Computed values

Task: estimate the HSE06 result for a (110) film of SrCa4Mg (about 8 Å thick (on the ordered crystal's own axes), with Ba for the outermost Ca).
Answer: electronic density of states near the Fermi level (within about 0.2 eV) 1.102 states/eV per atom

Task: estimate the r2SCAN result for the (010) facet of Hf3Pd2NiGaAl2 [Amm2, #38] (film thickness 18.2 Å).
Answer: electronic density of states near the Fermi level (within about 0.2 eV) 0.457 states/eV per atom

Task: estimate the PBEsol result for Rh2PdSi2 [P4/mbm, #127].
Answer: electronic density of states near the Fermi level (within about 0.2 eV) 0.384 states/eV per atom, polycrystalline shear modulus in the Voigt-Reuss-Hill approximation 78.96 GPa, E_Hill 213.1 GPa, elastic constant C11 328.2 GPa, elastic constant C12 216.9 GPa and elastic constant C13 153.8 GPa

Q: What does HSE06 give for the (110) facet of LaSc2Ni [P4/mmm, #123] (film thickness 11.4 Å)?
A: The electronic density of states near the Fermi level (within about 0.2 eV) is 0.971 states/eV per atom.

Q: What does HSE06 give for the (10-10) facet of Fe2Si [P-62m, #189] (film thickness 22.2 Å)?
A: The electronic density of states near the Fermi level (within about 0.2 eV) is 0.275 states/eV per atom, the spin polarisation of the electronic states near the Fermi level is -30.01 % and the maximum spin magnetic moment on a single atom is 2.974 Bohr magnetons.

Q: What does HSE06 give for the (110) facet of MgScZnIn [F-43m, #216] (film thickness 12.0 Å) (remark: doubtful)?
A: The electronic density of states near the Fermi level (within about 0.2 eV) is 0.372 states/eV per atom.

Q: What does HSE03 give for a (100)-oriented film of W2Pt4Ni3 (thickness ≈ 8 Å, indices referred to the ordered cell, Co substituted for the outermost Ni)?
A: The electronic density of states near the Fermi level (within about 0.2 eV) is 0.444 states/eV per atom, the spin polarisation of the electronic states near the Fermi level is -13.07 % and the maximum spin magnetic moment on a single atom is 2.123 Bohr magnetons.

Task: estimate the LDA result for a sheet of ZrVS2Se2 [P2/m] (2 layers).
Answer: electronic density of states near the Fermi level (within about 0.2 eV) 0.646 states/eV per atom, spin polarisation of the electronic states near the Fermi level 72.93 % and maximum spin magnetic moment on a single atom 0.875 Bohr magnetons